compound	space group	method	average nearest-neighbor distance around Ca (CN = 5) [Å]	average nearest-neighbor distance around Mg (CN = 5) [Å]
CaMgScWO6	Cm	DFT-r2SCAN	2.367	2.145